Task: estimate the PBEsol on HSE06 geometries result for a C-on-O substitution adjacent to a Ga-on-Al substitution in alpha-aluminum oxide (charge 0, spin 1, about C1 symmetry, nucleus: Al with 5 O at 1.83 to 2.06 Å and 1 C at 2.08 Å, 2.08 Å from the atom with the most spin) (remark: the isotropic part lacks core polarization).
Answer: isotropic ²⁷Al hyperfine coupling a 35.7 MHz and axial ²⁷Al hyperfine coupling b (A∥ = a + 2b) 5.68 MHz

Task: estimate the r2SCAN on HSE06 geometries result for Mo on Al's site in wurtzite AlN in P63mc (charge +1, spin 1, about C3v symmetry, nucleus: Al with 4 N at 1.87 to 1.91 Å, 3.18 Å from the atom with the most spin, mean of 6 alike) (remark: the isotropic part lacks core polarization).
Answer: isotropic ²⁷Al hyperfine coupling a 11.0 MHz and axial ²⁷Al hyperfine coupling b (A∥ = a + 2b) 1.03 MHz